{"compound": "Al_Ga near the a-Al₂O₃/a-InGaZnO₄ interface", "system": "0.3 Å into the amorphous InGaZnO4 from interface 2, at a site bonded to 5 O", "method": "HISS", "remark": "one site in one model; a metastable level in HSE06; the same calculation in HSE06 missed its lab check", "ε(+1/0) − E_VBM, a-InGaZnO₄ [eV]": 1.81}
{"compound": "O vacancy with added N near the amorphous SiO₂/amorphous InGaZnO₄ interface", "system": "2.2 Å into the amorphous InGaZnO4 from interface 2", "method": "HISS", "remark": "one site in one model; the glass itself may hold the carrier; the same calculation in HSE06 missed its lab check", "ε(0/-1) − E_VBM, a-InGaZnO₄ [eV]": 2.81}
{"compound": "Fe on Ga's site near the interface of amorphous HfO2 on amorphous InGaZnO4", "system": "2.9 Å into the amorphous InGaZnO4 from interface 1", "method": "DFT-r2SCAN", "remark": "one site in one model", "ε(+1/0) − E_VBM, a-InGaZnO₄ [eV]": 1.04}